First-principles data

The band of the rock of GeH3 bonded to Ge (2 modes per cell) at the reacting site after the step GeH4(g) + Cl* → GeH3* + HCl(g) (at a surface Ge atom next to Si) on Si(001)-2x1 with a chemisorbed Cl layer (cell area 2.4 nm²) was studied in DFT (PBEsol) (remark: the product may have lower forms), where its harmonic vibrational frequency (intensity-weighted average) equals 456 cm^-1. The band of the Si-O stretch of OH bonded to Hf and Si (mixed with the motion of the slab's own bonds; one mode per cell) at the reacting site before the step O-HfCl3* + NH3 → O-HfCl2(NH2)* + HCl (earlier: HfCl4 binds at O-H and loses Cl as HCl) on low-cristobalite SiO₂(101) (single-silanol coverage: 4.9 nm⁻²) (cell area 1.6 nm²) was studied in DFT (PBEsol) (remark: such values missed their lab check in r2SCAN+rVV10; less sure, as it couples to atoms that were held), where its harmonic frequency equals 809 cm^-1.